Calculated properties

compound; symmetry; method; remark; formation energy [eV/atom]
MAX-phase Mo2GaC; -; LDA; doubtful: it includes the strain energy of another functional's geometry; -0.20
Cu3HgZn; C2/c; PET-OMat-S (machine-learned potential); -; 0.08
CaAlBr6; Fm-3m; GGA-PBEsol; -; -1.26
HfZrTiSe6; P312; rev-vdW-DF2; -; -1.27
LaYLu2O6; P4/mmm; MACE-MPA-0 (machine-learned potential); -; -3.23
CdZnPbO4; P2/m; LDA; doubtful: it includes the strain energy of another functional's geometry; -1.28
Ba3HfMn2O9; P3m1; HSE; -; -2.65
BaLuTe2F; P4/mmm; r²SCAN; -; -2.50
HfZrTi2V2Ru2; P-4m2; SevenNet-l3i5 (machine-learned potential); not the ground state; -0.32
Ti3Cu7; C2/m; MACE-MPA-0 (machine-learned potential); -; 0.00
MgZnC2N4; R-3m; RPA@r2SCAN; doubtful: it includes the strain energy of another functional's geometry; -0.34
TaPt4Ni4; I4/mmm; r²SCAN; doubtful: it includes the strain energy of another functional's geometry; -0.28